LiSr2PtN2 in Pmmm by r²SCAN → spectral reflectance R(λ) at 450 nm 28 %, spectral reflectance R(λ) at 550 nm 28 %, spectral reflectance R(λ) at 633 nm 38 %, spectral reflectance R(λ) at 650 nm 39 %
Al8 La3 Mg3 in Immm by r²SCAN → spectral reflectance R(λ) at 450 nm 63 %, spectral reflectance R(λ) at 550 nm 60 %, spectral reflectance R(λ) at 633 nm 60 %, spectral reflectance R(λ) at 650 nm 60 %
Ga6 Sc1 Ti1 in P4/mmm by r²SCAN → plasma frequency 5.56 eV, RMS Fermi velocity 7.49 ×10⁵ m/s, interconnect figure of merit ρλ 12.9 ×10⁻¹⁶ Ω m², lowest Drude plasma frequency 5.41 eV, highest plasma frequency ωp in any direction 5.85 eV, resistivity–mean free path product along the best axis 11.4 ×10⁻¹⁶ Ω m²
Sc4Ni3Ga16 in P4/mmm by r²SCAN → mean Sc Bader volume 11.4 Å^3, mean Ni Bader volume 14.0 Å^3, mean Ga Bader volume 17.5 Å^3
C₁₂H₁₄O₁₀ in P-1 by r2SCAN+rVV10 shifted to the HSE06 gap → absorption threshold for vertical transitions at α = 1 μm⁻¹ 4.18 eV, calculated absorption onset relative to the band gap 0.01 eV, absorption threshold for vertical transitions at α = 10 μm⁻¹ 4.24 eV, direct absorption coefficient at 589 nm 0.00 per μm, ideal PCE at 0.5 μm absorber thickness (direct transitions only) 0.0 %
Cu1 Mn1 Np2 O8 in Cmmm by r²SCAN → Cu spin moment magnitude (with SOC) 0.60 μB, Mn spin moment magnitude (with SOC) 3.19 μB, Np spin moment magnitude (with SOC) 1.26 μB, net spin magnetisation including spin-orbit coupling 5.81 μB per formula unit
Ba2MgGa2As4 in C2/m by r2SCAN+rVV10 → Ga–As nearest-neighbor distance 2.40 Å, Mg–As nearest-neighbor distance 2.76 Å, Ba–As nearest-neighbor distance 3.34 Å
Mn3 O6 V1 in Cmc2₁ by r2SCAN+U → V–O nearest-neighbor distance 1.71 Å, Mn–O nearest-neighbor distance 1.91 Å
AgGaSe2 in Pmn21 by r2SCAN+rVV10 → spectral reflectance R(λ) at 450 nm 25 %, spectral reflectance R(λ) at 550 nm 30 %, spectral reflectance R(λ) at 633 nm 29 %, spectral reflectance R(λ) at 650 nm 29 %
B2 Ge1 Ni5 O10 in Pmc2₁ by r2SCAN+U → absolute difference between majority- and minority-spin VBM energies 0.70 eV, absolute difference between majority- and minority-spin CBM energies 0.04 eV
bismuth nickel manganese oxide in C2/c by r2SCAN+U → pressure derivative of the band gap 24.2 meV/GPa, calculated hydrostatic deformation potential of the gap (dE_g/dlnV) -3.26 eV, calculated dE_g^dir/d ln V -3.24 eV, d ln M/d ln V 0.26, bulk modulus B 135 GPa
Sr3InTi2O9 in P-3m1 by r²SCAN → mean Bader effective charge QB of Sr 1.64 e, mean Bader effective charge QB of In 2.00 e, mean Bader effective charge QB of Ti 2.34 e, mean Bader effective charge QB of O -1.29 e